1. one Nb atom on free-standing monolayer 1T-HfS2 with one S vacancy in the upper face, where it lands from above, in a periodic sheet of 47 atoms: HSE06+rVV10 on r2SCAN+rVV10 geometries energy of the highest occupied state referenced to the atom-side vacuum level -5.38 eV, absolute LUMO level on the vacuum scale, atom side -4.53 eV
2. hydrogen interstitial defect in amorphous In-Al-Zn oxide of metal composition In:Al:Zn = 3:1:2, mean value over the sites: HISS (remark: a learned potential made the glass; not checked against measurements; some of its traps are shallow in r2SCAN, and may ionise in a larger cell) reaction energy ΔE for converting the hydride to OH beside two trapped electrons in the -1 charge state -0.42 eV
3. alpha-cristobalite SiO2 (101) surface carrying 4.9 × 10¹⁴ single silanols/cm², band of the bend of OH bonded to Si (mixed with the Si-O stretch of OH bonded to Si; 2 modes per cell) at the reacting site before the step O-SiMe3* + InMe3 → O-InMe2* + SiMe4 (earlier: SiMe3(NMe2) binds at O-H and loses NMe2 as HNMe2), cell area 1.6 nm²: rev-vdW-DF2 (remark: not checked against measurements) infrared band strength per cell for out-of-plane polarisation 210 km/mol
4. Ru diffusion along the Σ3 (111)[1-10] symmetric tilt grain boundary in bcc Mo: r2SCAN (remark: this method missed its lab check) energy change on segregation from the lowest-energy site in bulk Mo (negative if energetically favourable) -1.17 eV
5. 4H-SiC, Be at the C position, 4H structure, charge state +2, at the carbon site coordinated by 4 silicon atoms at 1.89 Å: r2SCAN (remark: such values missed their lab check) initial-state chemical shift of the carbon 1s binding energy for one atom 3.3 Å from the centre of the defect, referenced to the perfect lattice 0.69 eV, initial-state chemical shift of the carbon 1s binding energy for one atom 3.7 Å from the centre of the defect, referenced to the perfect lattice 1.01 eV
6. antiparallel bilayer of GaSe-type GaTe midway between AbbA BaaB and AbbA CbbC stacking, stacking written from the bottom layer up, anion sites capitalized: r2SCAN+rVV10 (remark: not checked against measurements) E_rel vs. AbbA BaaB stacking 18.23 meV per unit cell, interlayer separation measured between the facing planes of atoms 3.694 Å
7. diamond-cubic Ge (Fd-3m), In on Ge's site next to a vacancy of Ge, at the measured lattice, charge 0, spin 1/2, about C2h symmetry, nucleus: Ge with 4 Ge at 2.44 to 2.45 Å, 4.13 Å from the atom with the most spin, mean of 4 alike: DD-PBE0 on HSE06 geometries (remark: probably depends on the cell's size; sensitive to the k-mesh; the isotropic part lacks core polarization) isotropic ⁷³Ge hyperfine constant -6.12 MHz, ⁷³Ge anisotropic hf coupling A_aniso (A∥ = A_iso + 2A_aniso) -0.67 MHz
8. amorphous HfO2 surface model (OH coverage = 6.7 nm⁻²), band of the O-H stretch of hydrogen-bonded OH bonded to two Hf (one mode per cell) at the reacting site before the step O-H* + O-HfCl3* → (O)2HfCl2* + HCl (earlier: HfCl4 binds at O-H and loses Cl as HCl), cell area 1.2 nm²: PBEsol (remark: such values missed their lab check in r2SCAN+rVV10; one small patch, and a learned potential made the glass) vibrational frequency in the harmonic approximation 2242 1/cm
9. near-interface V_Ge in a SiO2/Si0.75Ge0.25(110) stack (Si0.75Ge0.25 strained to the Si lattice), interface 1, 6.8 Å into the Si0.75Ge0.25, site coordinated by 1 Ge and 3 Si, Fermi level at the valence-band maximum of Si0.75Ge0.25, relative to Ge: HISS (remark: one site in one model; the defect moves or rebonds away from this site; not checked against measurements) defect formation energy in charge state -3 7.39 eV
10. bare Ag(111) surface, Cl atom (bonded to 3 Ag of the surface) of the adsorbed product of the step TiCl4 → TiCl3* + Cl*, adsorption density 0.87 nm⁻²: r2SCAN ΔSCF on r2SCAN+rVV10 geometries (remark: its lab check passed, but had no case like this; the product may have lower forms) binding energy of the Cl 2p3/2 photoemission line (zero at the Fermi level, calibrated using one measured line) 197.65 eV
11. Sc diffusion along the Σ11 (113)[1-10] symmetric tilt grain boundary in fcc Rh: r2SCAN (remark: this method missed its lab check) excess energy of Sc on a substitutional site over the most favorable Sc configuration there 0.00 eV, relative stability of the Sc_Rh–V_Rh pair (energy above the most stable Sc state there) 0.77 eV
12. amorphous Al2O3 between TaN(001) electrodes, model's 3 O atoms bonded to two Al in the amorphous Al2O3 in a stack: PBEsol on r2SCAN geometries (remark: atoms' shifts narrowly missed their lab check; one small model of the interface; the stack has a lower, rebuilt form; the shift's zero is unsure by a few tenths of an eV) average O 1s binding energy shift without final-state screening, with zero at the mean line in amorphous Al2O3 at a distance of 3 to 5.5 Å from the metal -1.09 eV, minimum initial-state ΔEB(O 1s) relative to the mean EB at 3–5.5 Å from the metal in amorphous Al2O3 -1.44 eV, highest O 1s binding energy shift without final-state screening, with zero at the mean line in amorphous Al2O3 at a distance of 3 to 5.5 Å from the metal -0.75 eV
13. amorphous oxide with a metal composition of In:Ga:Zn = 1:3:6, Zn atom (bonded to 4 O; 3.84 Å from the defect) at interstitial H (charge -1; as H on metal; nearest metals Zn at 1.7 Å, Ga at 1.7 Å, Zn at 2.5 Å, Zn at 2.9 Å and Zn at 3.1 Å): r2SCAN (remark: not checked against measurements; a learned potential made the glass; usually not the lowest form at this charge; without the cell's charged background, about 0.2 eV higher per unit of positive charge; with the core hole its sign may differ) initial-state Zn 1s binding energy relative to the average for zinc in the defect-free film -0.70 eV, initial-state Zn 1s core-level binding energy shift relative to the same atom in the defect-free structure -0.02 eV
14. Co(acac)3 adsorbed on Si-terminated CoSi2(111) precovered with 2.0 N(CH3)2 per nm², 1.49 nm² cell, acac: acetylacetonate: RPBE//rev-vdW-DF2 (remark: the same calculation in rev-vdW-DF2 missed its lab check on clean surfaces) E_ads (negative if bound) 0.54 eV
15. Zn in place of one N atom 0.8 Å below the N-terminated ε-TaN(10-11) surface, Zn relaxes off the site: BEEF-vdW on rescaled rev-vdW-DF2 geometries (remark: the same calculation in rev-vdW-DF2 missed its lab check on pure metals) ΔE_sub for Zn replacing N, bulk Zn and gas-phase NH3 − 3/2 H2 references 1.32 eV, energy change on moving the impurity to this site from an equivalent site 4.8 Å below the surface -5.96 eV
16. gas-phase reaction Hf(CH3O)(MeCp)2(CH3) + Si(O)(OSiH3)2 → Hf(OSi(CH3)(OSiH3)2)(CH3O)(MeCp)2, second reactant: a molecular model of a silanone, which is an Si=O; surface modeled: silica: PW6B95-D3(BJ)//ωB97X-D3(BJ) (remark: not checked against measurements) enthalpy of reaction at 298 K -394.6 kJ mol⁻¹
17. HfO2/SiO2/Si0.5Ge0.5(001) (channel strained to Si), Si atom (bonded to 2 Si at 2.40 to 2.44 Å and 1 Ge at 2.46 Å; 0.0 Å from the defect's centre; 0.2 Å into the Si0.5Ge0.5 from the Si0.5Ge0.5/SiO2 interface at the channel's upper face) at a Si dangling bond (backed by two Si and one Ge) (charge -1; 0.2 Å into the Si0.5Ge0.5 from the Si0.5Ge0.5/SiO2 interface at the channel's upper face) in a stack: HSE06 ΔSCF (remark: atoms' shifts narrowly missed their lab check; one small model of the interface; the alloy is an ordered stand-in; the frozen core made Si's shifts 12% too large in test molecules) ΔBE(Si 2p) vs. the interior average of defect-free Si0.5Ge0.5 -1.18 eV
18. indium gallium oxide (amorphous, 1 In per 5 Ga), Ga atom (bonded to 4 O at 1.82 to 1.89 Å) (the highest in coupling of 4 such), defect-free, melt-quenched sample 4: r2SCAN (remark: such values missed their lab check; a learned potential made the glass) NQCC C_Q for Ga-71 16.9 MHz, EFG asymmetry parameter η 0.71
19. zinc-blende GaAs (F-43m), Si on Ga's site next to a vacancy of Ga, charge -1, spin 1/2, about C1 symmetry, nucleus: As with 3 Ga at 2.45 Å, with the most spin: PBEsol on HSE06 geometries (remark: the isotropic part lacks core polarization; in a test radical the isotropic part was over 25% off the all-electron value) A_iso(⁷⁵As) 295 MHz, axial component T of the As-75 hyperfine tensor (A∥ = a_iso + 2T) 94.4 MHz
20. non-crystalline In2O3, O atom (bonded to 4 In; 2.92 Å from the defect) at interstitial H (charge -1; as a hydroxyl; nearest metals In at 2.4 Å, In at 2.5 Å, In at 2.7 Å, In at 2.9 Å and In at 2.9 Å): r2SCAN (remark: not checked against measurements; a learned potential made the glass; it may ionize in a larger cell; metals trap two of the electrons, and in HSE06 such forms are almost never as stable as charge +1; includes a lasting rearrangement of the glass; without the cell's charged background, about 0.2 eV higher per unit of positive charge; with the core hole its sign may differ) initial-state O 1s binding energy relative to the average for oxygen in the defect-free film 0.47 eV, initial-state O 1s core-level binding energy shift relative to the same atom in the defect-free structure -0.05 eV
21. interstitial H in amorphous In-Ga-Zn oxide (In:Ga:Zn = 1:1:2), Fermi level at the conduction band minimum, against ½H2: HSE06 (relaxed in HSE06) (remark: a learned potential made the glass; the activation energy is too high, to judge by measurements) σ(E_f,min + Em,LR) over samples, q = +1 0.09 eV
22. adsorbed CCCHC(CF2)O on θ-CuAl2(101) with mixed Al/Cu termination: rev-vdW-DF2 q_Bader(ads) -3.50 e, adsorbate-induced work function change, one adsorbate per 1.41 nm² 0.02 eV, highest harmonic vibrational frequency of the adsorbate 3028 1/cm
23. gaseous W(vinyl)Cl5, name: pentachloro(vinyl)tungsten: binary-encounter-Bethe (BEB) theory on G0W0 levels//ωB97X-D3(BJ) (remark: not checked against measurements) electron-impact ionization rate constant (Maxwellian EEDF, Te = 2 eV) 6.1e-16 m³/s, electron-impact ionization rate constant (Maxwellian EEDF, Te = 3 eV) 5.6e-15 m³/s, electron-impact ionization rate constant (Maxwellian EEDF, Te = 5 eV) 3.8e-14 m³/s, electron-impact ionization rate constant (Maxwellian EEDF, Te = 10 eV) 2e-13 m³/s
24. gas-phase ligand exchange Rh(C2H4)2(acac) + AlCl3 → Rh(C2H4)2Cl + Al(acac)Cl2, acac: acetylacetonate: transition-state theory with Eckart tunneling on ωB97M-V//ωB97X-D3(BJ) (remark: not checked against measurements; overstated, as the saddle lies below the reactants; another path may be far faster) log10 of the ratio of reaction rate to collision rate at 100 °C in the high-pressure limit -1.0, log10 of the ratio of reaction rate to collision rate at 200 °C in the high-pressure limit -2.0, log10 of the ratio of reaction rate to collision rate at 300 °C in the high-pressure limit -2.7, log10 of the ratio of reaction rate to collision rate at 400 °C in the high-pressure limit -3.1
25. clean nickel (111) surface, ordered monolayer of the amine C4H11N (R-NH2 → RNH2*, R = butyl), surface density 4.81 molecules per nm², 1 in each cell: rev-vdW-DF2 (remark: this kind of calculation missed its lab check; such changes were mostly too negative) work function change upon coating -3.15 eV
26. gas-phase dissociative ionization e⁻ + Ni(OH)(hfac) → Ni(hfac) + OH⁺ + 2 e⁻, hfac: hexafluoroacetylacetonato: r2SCAN-D4//ωB97X-D3(BJ) (remark: not checked against measurements) thermochemical threshold at 0 K 16.53 eV
27. HfN (Fm-3m), Br bound to the Hf vacancy, Br coordinated by 6 N and 4 Hf: r2SCAN (remark: not checked against measurements; the small cell strains the interstitial, raising its energy) binding energy Eb between the vacancy and the Br interstitial (zero-point vibrations omitted, positive if binding is favourable) 5.04 eV, ZPE-corrected binding energy of interstitial bromine to the vacancy (positive for attraction) 5.05 eV
28. clean platinum (111) surface, ordered monolayer of the sulfonic acid C18H38O3S (R-SO3H → RSO3* + ½ H2, R = octadecyl), surface density 3.75 molecules per nm², 1 in each cell: optB88-vdW on rev-vdW-DF2 geometries (remark: this kind of calculation missed its lab check; such changes were mostly too negative; noisy by about 0.05 eV) work function change upon coating -0.19 eV
29. gaseous PH2(NCO), name: (isocyanato)phosphine: binary-encounter-Bethe (BEB) theory on G0W0 levels//ωB97X-D3(BJ) (remark: not checked against measurements) total ionisation cross section σ_ion for 12 eV electrons 0.307 Å², total ionisation cross section σ_ion for 15 eV electrons 1.07 Å², total ionisation cross section σ_ion for 20 eV electrons 2.86 Å², total ionisation cross section σ_ion for 30 eV electrons 5.65 Å², total ionisation cross section σ_ion for 50 eV electrons 8.09 Å², total ionisation cross section σ_ion for 70 eV electrons 8.70 Å²
30. ZrC (Fm-3m), tensile loading in the [110] direction, uniaxial stress state: PBEsol (remark: past the first instability in r2SCAN) true axial stress σt under 30% tensile strain 54.4 GPa, true axial stress σt under 32.5% tensile strain 53.8 GPa, true axial stress σt under 35% tensile strain 49.4 GPa
31. bare Ir(111) surface, N atom (in C4H12N2Ti; bonded to 2 C and Ti, and to Ir of the surface) of the adsorbed product of the step Ti(NMe2)3* → Ti(NMe2)2* + NMe2* (earlier: Ti(NMe2)4 dissociates at its bond to NMe2), adsorption density 0.98 nm⁻²: RPBE ΔSCF on r2SCAN+rVV10 geometries (remark: its lab check passed, but had no case like this; the product may have lower forms) binding energy of the N 1s photoemission line (zero at the Fermi level, calibrated using one measured line) 398.52 eV
32. antipolar orthorhombic (Pbca) Hf0.75Zr0.25O2 doped with 6.25 cat.% Mg, charge-compensated by oxygen vacancies on 3.12% of the O sites, fully relaxed, single Hf23Zr7Mg2O62 SQS: r2SCAN (remark: not checked against measurements) calculated energy band gap (counting any defect levels) 4.3 eV